Computed values

| formula | space group | theory | result |
|---|---|---|---|
| NaPdNp2S4 | Cmcm | r2SCAN | normalized first moment of the occupied S 3p projected density of states about E$_F$ -3.48 eV |
| Ag$_2$As$_3$Se$_6$ | C2/m, monoclinic | r2SCAN | real part of the dielectric constant at a wavelength of 633 nm 23; imaginary dielectric function ε$_2$(633 nm) 18 |